Calculated properties

Q: What does r²SCAN give for zirconium atom replacing aluminum at the Σ3 [1$\bar{1}$0](112) symmetric tilt grain boundary in RhAl of CsCl type (solute on the most highly compressed Al site, 0.87 nm² of boundary per solute atom) (remark: not checked against measurements)?
A: The segregation energy from a substitutional site in bulk RhAl (negative if bound) is -0.34 eV.